Within HSE, Ga4P3Sb (I-42m) is found to have a volume of 22.3 Å³ per atom. BiCuO<sub>2</sub> (P6<sub>3</sub>/mmc) was studied in TM, where its volume equals 17.3 Å³ per atom.